Simulation summary

Crystal; Space group; Functional; Result
MgWPd6; P4/mmm; r2SCAN meta-GGA; "Re εr at 633 nm wavelength 2.4; imaginary relative permittivity (2nk) at 633 nm 36"
ordered Ba0.5Ca0.5Ni2Si; P-6m2; r2SCAN meta-GGA; "shear modulus G 33.7 GPa; Young's modulus 89.2 GPa; Poisson ratio 0.32; density ρ 5.34 g cm⁻³; bulk modulus (K) 81.4 GPa; universal anisotropy index (5G_V/GR + KV/KR − 6) 3.3"
MnAlIrO6; P-31c; r2SCAN+U; "relative change in magnetic moment per unit volumetric strain, (dM/M)/(dV/V) 2.20; bulk modulus (K) 167 GPa"
BaAuInAl2; I4mm; r2SCAN meta-GGA; "mean Bader atomic volume of barium 26.6 Å³; mean Bader atomic volume of gold 35.7 Å³; mean Bader atomic volume of indium 30.7 Å³; mean Bader atomic volume of aluminum 14.8 Å³"
Co2PdTe4; Fd-3m; r2SCAN meta-GGA; "plasma frequency ωp 2.51 eV; rms band velocity at the Fermi level 3.98 ×10⁵ m/s; ρ0 × λ 37.1 ×10⁻¹⁶ Ω m²"
ordered CaMg0.5Zn1.5Sn2; P-4m2; r2SCAN meta-GGA; incompressibility 53 GPa
Bi2Te2Se; P21/m; r2SCAN+rVV10; "shortest Bi–Se distance 2.82 angstrom; shortest Bi–Te distance 3.02 angstrom"
Cs3Na2PuBr9; P-3m1; r2SCAN+rVV10; energy separation to the next valence band of the same spin 0.00 eV
CeMgGa; P-62m; r2SCAN meta-GGA; DOS(EF) 0.14 per eV per atom
AgCu2F6; C2/m; r2SCAN+U; largest magnetic moment from the spin density integrated over an atomic sphere 0.79 Bohr magnetons
FeSn2(CN)6; P-3; r2SCAN+rVV10; calculated band gap 3.74 eV
C8H17B10NO; P21; r2SCAN+rVV10; "2p orbital population per O atom (occupied states) 4.8; centre of gravity of the occupied O 2p states with respect to the top of the valence band -2.76 eV; 2p orbital population per N atom (occupied states) 3.6; centre of gravity of the occupied N 2p states with respect to the top of the valence band -3.31 eV"